Computed values

Compound & Symmetry & Theory & Result \\
\hline
Co3IrSi4 & R3 & PBEsol & density 8.846 g/cm³; mean distance to the nearest neighbour 2.325 Å; lattice constant a 6.339 Å; lattice constant c 7.790 Å; mean distance from the Ir site to its 13 nearest neighbours 2.596 Å \\
Zr₄W₃N₇ & C2/m, #12 & PBEsol & density 10.86 g/cm³; mean distance to the nearest neighbour 2.152 Å; lattice constant a 13.63 Å; lattice constant b 3.106 Å; lattice constant c 7.914 Å; β of the conventional cell 112.2 ° \\
SrAl2ZrO6 & R32 & PBEsol & density 5.357 g/cm³; mean distance to the nearest neighbour 1.956 Å; lattice constant a 5.262 Å; lattice constant c 12.75 Å; mean distance from the Sr site to its 12 nearest neighbours 2.652 Å \\
HfRu₂NiSi₄ & Pm, #6 & r2SCAN & density 7.987 g/cm³; mean distance to the nearest neighbour 2.357 Å; lattice constant a 6.036 Å; lattice constant b 3.073 Å; lattice constant c 6.186 Å; β of the conventional cell 91.77 ° \\
RuOS & Cmmm, #65 & PBE & density 5.979 g/cm³; mean distance to the nearest neighbour 2.105 Å; lattice constant a 6.346 Å; lattice constant b 7.814 Å; lattice constant c 3.341 Å; mean distance from the Ru site to its first shell of neighbours 2.099 Å \\
CuBiO2 & P4mm & PBE & density 8.351 g/cm³; mean distance to the nearest neighbour 2.128 Å; lattice constant a 4.072 Å; lattice constant c 3.652 Å; mean distance from the Cu site to its 4 nearest neighbours 2.065 Å \\
W₂CoSi & F4̄3m, #216 & PBE & density 13.55 g/cm³; mean distance to the nearest neighbour 2.625 Å; lattice constant a 6.063 Å; mean distance from the W site to its 8 nearest neighbours 2.625 Å \\
Sn₂C₃Si₃ & R3m, #160 & PBEsol & density 4.474 g/cm³; mean distance to the nearest neighbour 2.057 Å; lattice constant a 3.603 Å; lattice constant c 35.44 Å; mean distance from the C site to its 4 nearest neighbours 2.095 Å \\
Pb₄Sn₃Ge & P4̄3m, #215 & r2SCAN & density 7.069 g/cm³; mean distance to the nearest neighbour 2.837 Å; lattice constant a 6.660 Å; mean distance from the Pb site to its 4 nearest neighbours 2.885 Å \\
In₂TeS & Ama2, #40 & LDA & density 6.051 g/cm³; mean distance to the nearest neighbour 2.752 Å; lattice constant a 6.707 Å; lattice constant b 11.36 Å; lattice constant c 11.21 Å \\
WCrSe₆ & P4/mmm, #123 & PBEsol & density 5.260 g/cm³; mean distance to the nearest neighbour 2.393 Å; lattice constant a 4.831 Å; lattice constant c 9.598 Å; mean distance from the Se site to its 2 nearest neighbours 2.410 Å \\
AlB₃As₄ & Pmm2, #25 & rev-vdW-DF2 & density 3.769 g/cm³; mean distance to the nearest neighbour 2.004 Å; lattice constant a 3.510 Å; lattice constant b 7.184 Å; lattice constant c 12.55 Å; mean distance from the As site to its first shell of neighbours 1.983 Å \\
V3NbS4Se4 & P-6m2 & PBE+D3(BJ) & density 5.173 g/cm³; mean distance to the nearest neighbour 2.433 Å; lattice constant a 3.259 Å; lattice constant c 24.07 Å; mean distance from the Nb site to its 6 nearest neighbours 2.456 Å \\
TaWNb & P3m1, #156 & PBE & density 14.11 g/cm³; mean distance to the nearest neighbour 2.753 Å; lattice constant a 3.096 Å; lattice constant c 6.490 Å; mean distance from the Nb site to its 12 nearest neighbours 2.963 Å \\
Li₂Zn₂AlSb & R3m, #160 & LDA & density 4.615 g/cm³; mean distance to the nearest neighbour 2.619 Å; lattice constant a 4.351 Å; lattice constant c 19.32 Å; mean distance from the Al site to its 11 nearest neighbours 2.788 Å \\
CdZnO₂ & P4mm, #99 & rVV10 & density 6.172 g/cm³; mean distance to the nearest neighbour 2.131 Å; lattice constant a 4.091 Å; lattice constant c 10.12 Å; mean distance from the Zn site to its 4 nearest neighbours 2.085 Å \\